DFT results

Formula	Symmetry	System	Theory	Result
AlNb₂W₃	#166	-	r²SCAN	phonon-limited basal-plane resistivity at room temperature 19.71 μΩ·cm; c-axis resistivity due to electron-phonon scattering at room temperature 20.66 μΩ·cm; electron-phonon coupling strength λ 0.323; electron mean free path at room temperature 6.940 nm
Co₂Si₂Y	#139	-	SG4	cell volume per atom 14.2 Å³ per atom
NiPd₃Zn₂	#123	-	HSE06	density of states within about 0.4 eV of the Fermi energy 0.233 states/eV per atom; spin polarization near EF -6.75 %; largest local magnetic moment (spin contribution) 0.991 Bohr magnetons
In₄Pt	#221	in the CoIn₄ lattice	SCAN	density of states within about 0.2 eV of the Fermi energy 0.446 states/eV per atom